Computed values

| compound | system | theory | result |
|---|---|---|---|
| aqueous [Mn(C<sub>2</sub>H<sub>8</sub>N<sub>2</sub>)<sub>2</sub>(H<sub>2</sub>O)<sub>2</sub>]²⁺ ion | octahedral, sextet, ligand bound by 4 amine N; ligand, in any protonation state: ethylenediamine | ωB97M-V/SMD//B3LYP-D4 with no outer waters | IAO partial charge of Mn 1.41 e; mean intrinsic atomic orbital charge per ethylenediamine ligand 0.22 e; average IAO charge per water ligand 0.07 e; max q<sub>IAO</sub>(H) 0.430 e; Mn spin population 4.80 |
| [Mn(SO<sub>4</sub>)<sub>2</sub>(H<sub>2</sub>O)<sub>4</sub>]2- in aqueous media | octahedral, sextet, ligand bound by 2 sulfuryl O; ligand, in any protonation state: sulfate | ωB97M-V/SMD//B3LYP-D4 with no outer waters | IAO partial charge of Mn 1.44 e; IAO fragment charge averaged over the SO<sub>4</sub> ligands -1.71 e; average IAO charge per water ligand -0.01 e; max q<sub>IAO</sub>(H) 0.420 e; Mn spin population 4.79 |